{"formula": "InAlP2", "sg": "P-4m2", "case": "S on P's site", "xc": "HSE06 hybrid DFT", "nearest-neighbour distance dNN of S (neighbour: Al), charge +1 [angstrom]": 2.42, "off-centre displacement of the S atom at charge +1 [angstrom]": 0.01, "nearest-neighbour distance dNN of S (neighbour: Al), charge -1 [angstrom]": 2.24, "off-centre displacement of the S atom at charge -1 [angstrom]": 0.70}
{"formula": "Al4Sb3As", "sg": "No. 215", "case": "substitutional S on the Sb site, an ordered alloy", "xc": "DD-RSH-CAM", "nearest-neighbour distance dNN of S (neighbour: Al), charge -1 [angstrom]": 2.28, "off-centre displacement of the S atom at charge -1 [angstrom]": 0.63}